Computed values

Q: What does a hydrogen-like model (on r2SCAN's band mass) give for a Si-on-Al substitution in InAl₄N₅ (Pna2₁, No. 33) (remark: a hydrogen-like estimate)?
A: The Si's donor level below the conduction-band bottom, by HSE06 is 0.05 eV and the defect's deepest level by HSE06, from the nearer band edge is 0.05 eV.